Calculated properties

According to PBEsol, Ca2ZrFeO6 (#225) (remark: doubtful; without LO-TO splitting) has a highest zone-center phonon frequency of 867 cm-1. According to PET-OMat-S (machine-learned potential), W3TiC2Si2 (#156) (remark: without LO-TO splitting) has a highest zone-center phonon frequency of 631 cm-1. According to PBEsol, alpha-beryllium sulfate (pressurized to 4.5 GPa) (remark: without LO-TO splitting) has a highest zone-center phonon frequency of 1124 cm-1. According to rigid-ion Morse (force field), BaCa2O3 (Immm) (remark: without LO-TO splitting) has a highest zone-center phonon frequency of 564 cm-1. At the HSE06 level, ordered KI0.25Cl0.25Br0.5 (#82) (+0.75% biaxial strain parallel to (001)) shows a theoretical band gap of 4.96 eV. According to rVV10, tin disulfide (#166) (+1.6% biaxial strain parallel to (0001)) has an energy relative to the unstrained cell of 4.770 meV/atom and a mean in-plane stress, positive in tension of 1.972 GPa. According to vdW-DF2, RhSn2 (#225) has a bulk modulus of 67 GPa. According to LDA (VWN), Fe2CoSn3 (#65) (remark: doubtful: the result may owe much to the strain of another method's geometry) has a density of states within about 0.2 eV of the Fermi level of 1.202 states/eV per atom, a spin polarisation near the Fermi level of -53.15 % and a largest spin moment on one atom of 1.666 μB. According to HSE06, Li2MgZnN2 (R3m) has a theoretical smallest direct gap of 2.562 eV. At the r2SCAN level, Ba2Ga2AlSi (#115) shows a density of states within about 0.4 eV of the Fermi level of 0.351 states/eV per atom, a highest zone-centre vibration of the computed cell of 263.8 cm⁻¹ and an energy of mixing from BaGaAl and BaGaSi in the P4/nmm structure of 14.83 meV/atom. At the r2SCAN level, Sn2PbSiO8 (#44) shows a mean electron effective mass of 0.21 m_e. According to rVV10, Ti4MoS5Se5 (#156) has a formation energy of -1.11 eV/atom. At the r2SCAN level, RuPt3 (#123) shows a lattice constant a of 2.748 Å, a lattice constant c of 7.857 Å, a density of 19.21 g/cm³ and a mean distance to the nearest neighbour of 2.707 Å. According to MS0, CsCuI2 (#129) has a theoretical smallest direct gap of 1.086 eV. According to BLYP, Heusler TiCo2Al (Fm-3m) (+1.2% biaxial strain in the (001) plane) has a volume of 13.0 Å³/atom. According to PBEsol, ThTeF2 (#59) (ε_[001] = -0.8%, uniaxial) has an energy relative to the unstrained cell of 0.280 meV/atom and a uniaxial stress, positive in tension of -0.595 GPa.